DFT results

Within r2SCAN, the (100) surface of YAgS2 (Pnma) is found to have a surface energy σ of 0.56 J m⁻².
Within r2SCAN, the (001) surface of orthorhombic CaTiO3 is found to have a surface energy σ of 1.13 J m⁻².